Calculations on Li$_2$CdGeSe$_2$Te$_2$ (Aem2) with PBEsol yield a ΔE relative to the Fmm2 configuration of 84.30 meV/atom. Calculations on Ag$_2$CdSiSe$_2$Te$_2$ (Pm) with sX-LDA (remark: doubtful: it includes the strain energy of another functional's geometry) yield a ΔE relative to the Fmm2 configuration of -2.038 meV/atom.